At the PBEsol level, Hf2InAlC (hafnium indium aluminum carbide) [P4/mmm] shows an electronic density of states near the Fermi level (within about 0.2 eV) of 0.575 states/eV per atom, a Voigt–Reuss–Hill shear modulus of 40.93 GPa, a Hill-averaged Young's modulus of 112.2 GPa, an elastic tensor component C11 of 262.5 GPa, an elastic tensor component C12 of 107.5 GPa and an elastic tensor component C13 of 85.99 GPa.
According to PBEsol, Si5CGe4 [I-4m2] (under an applied pressure of 12 GPa) has an average volume per atom of 16.8 A^3/atom.
According to PBEsol, PbCd2Te3 (lead cadmium telluride) [Cc] has a me* of 0.41 m_e.
At the HSE06 level, intermetallic Ca2Pt3Au [R-3m] shows an elastic tensor component C33 of 205.2 GPa, an elastic tensor component C44 of 43.21 GPa, a νH of 0.318, a polycrystalline longitudinal elastic wave velocity vl of 3.989 km s⁻¹, a transverse acoustic velocity vT in polycrystalline form of 2.061 km s⁻¹ and a Debye temperature from elastic constants of 256.0 K.